Computed values

- Mg2Cd2HgS5 (Cm): MACE-MPA-0 (machine-learned potential) volume 25 Å³ per atom
- Zn3Fe4 (I4/mmm), (001) surface plane, film thickness 10.0 Å: PBEsol+DMFT theoretical band gap 0.0 eV
- 2H-chromium disulfide: rVV10 theoretical widest gap near the Fermi level 0.426 eV, theoretical gap between filled and empty levels 0.426 eV
- InKS (Cmcm), (001) surface plane, film thickness 9.0 Å: LDA ionization energy 4.0 eV
- Sc6Te5BrS6 (Imm2), intermediate pair configuration: PBEsol (remark: doubtful) interaction energy of the pair (negative for attraction) 0.015 eV
- Zn4S3Te (Amm2), neutral Te_S (site 2 of 2), 32 atoms per supercell, pure elements as reference: r2SCAN formation energy 0.9 eV
- AlZnZr2 (I4/mmm), Ga_Al, 1 out of 8: r2SCAN+rVV10 density of states within about 0.4 eV of the Fermi level 0.681 states/eV per atom
- RuB (P-6m2): HISS density of states within about 0.4 eV of the Fermi level 0.190 states/eV per atom
- Zr4ScN5 (I4/m): r2SCAN density of states within about 0.2 eV of the Fermi level 0.273 states/eV per atom
- AgMg2Ca3 (P4/mmm): LDA (remark: doubtful: it includes the strain energy of another functional's geometry) formation energy -0.1 eV per atom
- WTiB2 (Amm2), (110) surface plane, film thickness 6.6 Å: WC work function 4.3 eV
- TaW6 (I4/mmm), (101) surface, 9.4 Å film: r2SCAN density of states within about 0.2 eV of the Fermi level 0.811 states/eV per atom